Computed values

| compound | case | method | remark | result |
|---|---|---|---|---|
| near-interfacial nitrogen vacancy in the SiO2/GaN(1-100) system | 0.5 Å into the GaN from interface 1, at a site bonded to 3 Ga + 1 Si | r²SCAN | one site in one model; one charge is only metastable; includes a wider rearrangement of the stack; the carrier is trapped on other atoms nearby; the same calculation in HSE06 missed its lab check | E_t − E_v (0/-1), GaN 2.40 eV |
| near-interfacial nitrogen vacancy in the Al2SiO5/GaN(0001) system | 1.5 Å into the GaN from interface 1, the Ga face, (0001), of GaN against Al2SiO5 | TASK | one site in one model; the defect moves or rebonds away from this site; includes a wider rearrangement of the stack; the same calculation in HSE06 missed its lab check | E_t − E_v (+3/+1), GaN 2.12 eV |